Simulation summary

1. MgBi2O4 (magnesium bismuth oxide) (No. 12): HISS computed electronic band gap 3.68 eV
2. Al5As2P3 (No. 160), -1.5% (0001) biaxial strain: HSE06 computed electronic band gap 1.79 eV
3. 2H-silicon carbide (No. 186), [0001] axis strained uniaxially by -1.5%: r2SCAN computed electronic band gap 2.72 eV; vs experimental value: unstrained SiC (2H, P63mc): band gap 3.3 eV
4. RhGeO4 (No. 65), [010] axis strained uniaxially by +1%: TPSS computed electronic band gap 0.00 eV
5. Ba3In2O5Se (No. 123): r2SCAN computed electronic band gap 0.93 eV
6. MgTl2SiTe4 (No. 121), uniaxially strained by +3% along [100], zero transverse strain: DD-r2SCANH computed electronic band gap 1.49 eV
7. wurtzite zinc selenide, [11-20] axis strained uniaxially by +1%: PBE0 computed electronic band gap 3.06 eV; vs experimental value: unstrained ZnSe (wurtzite, P63mc): band gap 2.8 eV (0 K, direct)
8. Al3AsSb2 (No. 115): r2SCANh computed electronic band gap 1.59 eV
9. SrBiPO6 (No. 149), using the BaBiPO6 cell parameters: PBEsol+D3(BJ) computed electronic band gap 1.56 eV
10. L12 AgCu3 (No. 221), using the PdCu3 cell parameters: HSE06 computed electronic band gap 0.00 eV
11. Sn2Si3 (tin silicide) (No. 160): HISS computed electronic band gap 0.58 eV
12. Cd4HgSeTe4 (No. 160): TASK computed electronic band gap 0.93 eV